With HSE06, we obtain for the V_Si-H complex near the interface of SiO2 on polar 4H-SiC faces (0.7 Å inside 4H-SiC from interface 1, SiO2/4H-SiC on the (0001) Si face) (remark: one site in one model; the defect moves or rebonds away from this site; includes a wider rearrangement of the stack; not checked against measurements) a dissociation energy to interstitial H 7.0 Å inside the 4H-SiC, Fermi level at the middle of the 4H-SiC band gap of 2.63 eV.